Simulation summary

C [Fd-3m, #227], Pt_C, defect density 1e20 cm-3, -1 charge state, 3 unpaired spins, 300 K, BTE-RTA, electron-phonon scattering not included by r2SCAN + T-matrix and Boltzmann transport (remark: this method missed its lab check on dopants that give free carriers; leaves out scattering by the defect's spin or reorientation) -> phonon frequency at 50% thermal conductivity accumulation 13 THz, phonon MFP at 50% thermal conductivity accumulation 140 nm
gas-phase dissociation GaHEt2 → GaEt2 + H by r2SCAN-D4//ωB97X-D3(BJ) (remark: not checked against measurements) -> BDE at 0 K 3.29 eV
gas-phase silylation reaction Ta(CH3)3Cl2 + Si2H6 → Ta(SiH3)(CH3)3Cl + SiH3Cl by transition-state theory with Eckart tunneling on ωB97M-V//ωB97X-D3(BJ) (remark: not checked against measurements) -> log10 of the reaction efficiency k/k_coll at 100 °C in the high-pressure limit -31.1, log10 of the reaction efficiency k/k_coll at 200 °C in the high-pressure limit -25.9, log10 of the reaction efficiency k/k_coll at 300 °C in the high-pressure limit -22.4, log10 of the reaction efficiency k/k_coll at 400 °C in the high-pressure limit -20.0
single gas-phase pair of neutral Ne and Zn atoms, energies in the center-of-mass system, classical scattering by the repulsive branch of the lowest state identified by scalar-relativistic MP2 (remark: not checked against measurements) -> transport cross-section σtr at E = 100 eV 2.67 Å², transport cross-section σtr at E = 300 eV 1.55 Å², transport cross-section σtr at E = 1000 eV 0.722 Å², transport cross-section σtr at E = 3000 eV 0.331 Å²
an isolated pair of neutral Al and Cr atoms, lowest electronic state found, classical scattering by the repulsive part of the potential, by centre-of-mass energy by scalar-relativistic ωB97M-V (remark: not checked against measurements) -> transport cross-section σtr at E = 100 eV 3.03 Å², transport cross-section σtr at E = 300 eV 1.74 Å², transport cross-section σtr at E = 1000 eV 0.782 Å², transport cross-section σtr at E = 3000 eV 0.353 Å²
gaseous Si(nPr)(OMe), name: methoxo(propyl)silicon by ωB97X-D3(BJ) -> distance between the central Si atom and a coordinating C atom 1.894 angstrom, Si–O interatomic distance 1.656 angstrom, C–Si–O angle 99 degrees
gaseous AlMePh, name: methyl(phenyl)aluminium by ωB97M-V//ωB97X-D3(BJ) -> change in cation energy upon geometry optimization from the neutral structure -0.92 eV, anion energy change on optimisation from the neutral molecule's geometry -0.32 eV
the reaction CH3CH2CH2* → CH3CH2CH* + H* on Si-terminated HfSi(210) (axes b < c < a) by rev-vdW-DF2 (remark: this method missed its lab check) -> activation energy (Ea) relative to the adsorbed reactant state 0.67 eV